{"compound": "triclinic Cd₂ZnC₁₀N₄O₈H₁₄Cl₄", "space_group": "P1̄", "method": "DFT-PBEsol", "K_0 [GPa]": 20}
{"compound": "tetragonal Fe₂Ni₃Cu", "space_group": "P4/mmm", "method": "DFT-PBEsol", "calculated electronic band gap [eV]": 0.00}
{"compound": "triclinic C₆H₄ClN₃", "space_group": "P1̄", "system": "at 1.5 GPa", "method": "r²SCAN+rVV10", "electron effective mass [m_0]": 3.08}
{"compound": "K2AcBiSe4", "space_group": "P2/m", "method": "PET-MAD-S 1.6 (machine-learned potential)", "V/N [Å^3/atom]": 32.5}
{"compound": "tetragonal MgMnSe₂", "space_group": "P4̄m2", "system": "+2% biaxial strain in the (001) plane, other dimensions held", "method": "AM05", "magnetization M [Bohr magnetons per atom]": 1.25}
{"compound": "triclinic ordered Sr₂AsCl₀.₅Br₀.₅", "space_group": "P1", "method": "DFT-r2SCAN", "ΔH_f [eV per atom]": -1.93}
{"compound": "trigonal LuHBrI", "space_group": "P3̄m1", "method": "DFT (LDA)", "V/N [Å^3/atom]": 21.6}
{"compound": "orthorhombic CdNi₂", "space_group": "Pnma", "method": "DFT-r2SCAN", "magnetization M [Bohr magnetons per atom]": 0.14}
{"compound": "rhombohedral Y₅SeP₄", "space_group": "R3̄m", "method": "DFT-HSE06", "density of states within about 0.2 eV of the Fermi energy [states/eV per atom]": 0.169}
{"compound": "monoclinic Co₈BC₃", "space_group": "C2/m", "system": "no spin", "method": "DFT-HSE06", "remark": "doubtful: it includes the strain energy of another functional's geometry", "energy relative to the ferromagnetically initialized state [meV per Co atom]": 295.6}
{"compound": "C7H6As2", "space_group": "P21", "system": "on the lattice of C7H6P2", "method": "r²SCAN+rVV10", "remark": "doubtful", "harmonic average of the effective mass of holes over crystal directions [m_0]": 2.041}
{"compound": "rhombohedral MgPb₃S₃Se", "space_group": "R3m", "system": "+3% biaxial strain in the (0001) plane", "method": "DFT-r2SCAN", "strain perpendicular to the (0001) plane [%]": -2.799}
{"compound": "hexagonal VCo₆Ge₆", "space_group": "P6/mmm", "method": "PET-OMat-S (machine-learned potential)", "single-crystal elastic constant C44 [GPa]": 86.39, "polycrystalline Poisson's ratio ν (Hill average)": 0.267, "polycrystalline longitudinal sound velocity [km s⁻¹]": 5.959, "v_t (polycrystal) [km s⁻¹]": 3.361, "Debye temperature from elastic wave velocities [K]": 474.6}
{"compound": "tetragonal Sc₅PdIn₄", "space_group": "P4/mmm", "method": "PET-OMAD-S (machine-learned potential)", "ΔH_f [eV per atom]": -0.58}
{"compound": "V2OF5", "space_group": "C2", "method": "DFT-r2SCAN", "V/N [Å^3/atom]": 12.4}
{"compound": "orthorhombic antiperovskite Ca₃SiO", "space_group": "Pnma", "system": "-1.5% uniaxial strain along [100]", "method": "DFT-r2SCAN", "E(ε) − E(0) [meV atom⁻¹]": 2.023, "uniaxial normal stress (compression negative) [GPa]": -1.971}
{"compound": "CoSn2", "space_group": "I4/mcm", "system": "+1.6% biaxial strain in the (100) plane", "method": "vdW-DF2", "density of states within about 0.2 eV of the Fermi energy [states/eV per atom]": 0.753, "E(ε) − E(0) [meV atom⁻¹]": 4.466, "⟨σ_∥⟩ (tension positive) [GPa]": 1.959}
{"compound": "tetragonal Pd₂AgSn", "space_group": "P4/mmm", "system": "on the lattice of Pd2CuSn", "method": "DFT (LDA)", "density of states within about 0.2 eV of the Fermi energy [states/eV per atom]": 0.421, "avg. Fermi velocity v_F [10⁵ m/s]": 6.512}
{"compound": "monoclinic FeBiTe", "space_group": "P2₁/c", "method": "PET-OMat-S (machine-learned potential)", "lowest ω_opt(Γ) (< 0 if imaginary) [cm^-1]": 58.61}
{"compound": "monoclinic CoPdNi₂Si₄", "space_group": "Pm", "system": "+3% biaxial strain in the (001) plane", "method": "DFT-PBEsol", "V/N [Å^3/atom]": 12.8}
{"compound": "hexagonal Nb₆FeBi₂", "space_group": "P6̄2m", "system": "-4.5% biaxial strain in the (11-20) plane, other dimensions held", "method": "DFT-HSE06", "density of states within about 0.2 eV of the Fermi energy [states/eV per atom]": 0.500}
{"compound": "monoclinic LiLa₂TaO₆", "space_group": "P2₁/c", "system": "at 6 GPa", "method": "vdW-DF-C09", "calculated direct gap E_g,dir [eV]": 4.016}
{"compound": "orthorhombic Cr₃Rh₁₃", "space_group": "Amm2", "system": "at 4 GPa", "method": "mBEEF", "magnetization M [Bohr magnetons per atom]": 0.31}
{"compound": "monoclinic ordered MgGeP₁.₅As₀.₅", "space_group": "C2", "method": "DFT-PBEsol", "ΔH_f [eV per atom]": -0.28}